Simulation summary

Ag2In2Li (R-3m) was studied in PET-MAD-S 1.6 (machine-learned potential) (remark: doubtful: the cell and its end members may not have kept one structure), where its ΔH_mix relative to Li3In2 (R-3m) and Ag3In2 (R-3m) equals -36.86 meV atom⁻¹.